DFT results

Within r²SCAN, Mg3SnS4 in No. 123 (+5.4% shear, axes [100] and [001]) is found to have a lowest zone-center optical phonon frequency (negative if imaginary) of 58.33 cm⁻¹.
Cs5K3S2Se2 in No. 8 was studied in r²SCAN, where its lowest zone-center optical phonon frequency (negative if imaginary) equals 32.90 cm⁻¹, its average high-frequency dielectric constant equals 3.211 and its n∞ (orientational average) equals 1.792.
Within PET-OMAD-S (machine-learned potential), MoC in No. 63 (under 8 GPa) is found to have a lowest zone-center optical phonon frequency (negative if imaginary) of 92.79 cm⁻¹.
Within r²SCAN, InSnSb in F-43m (on the lattice of AgSnSb) is found to have a lowest zone-center optical phonon frequency (negative if imaginary) of 114.0 cm⁻¹.
Cs2NaInBr4 in P2/m was studied in r²SCAN, where its lowest zone-center optical phonon frequency (negative if imaginary) equals 16.68 cm⁻¹, its average high-frequency dielectric constant equals 3.079 and its n∞ (orientational average) equals 1.755.
Within PBEsol, Sr2PtZn in P4/mmm is found to have a lowest zone-center optical phonon frequency (negative if imaginary) of 59.76 cm⁻¹, a phonon-limited in-plane resistivity ρab at 300 K of 21.76 μΩ-cm, a c-axis ρe-ph at 300 K of 19.02 μΩ-cm, an e-ph coupling constant of 0.424 and an electron MFP at 300 K of 7.108 nm.
ZnIn2GeN4 in No. 121 was studied in PBEsol, where its lowest zone-center optical phonon frequency (negative if imaginary) equals 136.6 cm⁻¹, its directionally averaged lattice thermal conductivity κL at 300 K equals 39.93 W m-1 K-1, its phonon thermal conductivity κph in the plane normal to c at 300 K equals 39.95 W m-1 K-1 and its average lattice thermal conductivity of the isotopically pure crystal at 300 K equals 41.38 W m-1 K-1.
Ca2Au in Cmce (+1% uniaxial strain along [100]) was studied in PET-OMat-S (machine-learned potential), where its lowest zone-center optical phonon frequency (negative if imaginary) equals 15.94 cm⁻¹.